DFT results

DFT (LDA) run on MgHf3Pt2 (P4/mmm) (remark: doubtful: it includes the strain energy of another functional's geometry) finished: formation energy = -0.6 eV per atom
PBEsol+DMFT run on LiTiIrSn (No. 216), on the lattice of LiHfIrSn finished: largest lasting moment of a d shell in the paramagnet = 0.000 μB, largest instantaneous moment of a d shell = 1.609 μB